First-principles data

orthorhombic Sc3Ru4Al [Pmmm, No. 47]
functional: r²SCAN
average partial charge on scandium by Bader partitioning: 1.48 e
average partial charge on ruthenium by Bader partitioning: -1.53 e
average partial charge on aluminum by Bader partitioning: 1.66 e